Compound; Symmetry; System; Functional; Lattice thermal conductivity along [001] at room temperature obtained by solving the BTE with r2SCAN force constants [W/(m·K)]; experiment
ZnGaGeN3; Cc; temperature: 300; DFT-r2SCAN; 74.88; -
Hg2As3P; P21; temperature: 300; DFT-r2SCAN; 0.70; -
Se8S; P1, No. 1; temperature: 300; r²SCAN+rVV10; 1.85; -
LiTaO2 (lithium tantalum oxide); P6_3/mmc, No. 194; temperature: 300; DFT-r2SCAN; 8.07; -
Mg2SeS; R3m, No. 160; temperature: 300; DFT-r2SCAN; 15.39; -
NaTaSe2; P63/mmc; temperature: 300; r²SCAN+rVV10; 3.90; -
CdBe4Te5; P-4m2; temperature: 300; r²SCAN+rVV10; 3.88; -
zinc-blende carborundum; -; temperature: 300, grain: 20; r²SCAN+rVV10; 501.17; thermal conductivity = 490 W/(m K) (β (3C), single crystal, 300 K)
2H delafossite AlAuO2; -; temperature: 300, grain: 20; DFT-r2SCAN; 35.19; -
majindeite (Mo3Mg2O8); -; temperature: 300; DFT-r2SCAN; 12.12; -
Li2CuSb (lithium copper antimonide); F-43m, No. 216; temperature: 300; r²SCAN+rVV10; 4.62; -
Ag2CdSnS4 (silver cadmium tin sulfide); I-4, No. 82; temperature: 300; r²SCAN+rVV10; 0.45; -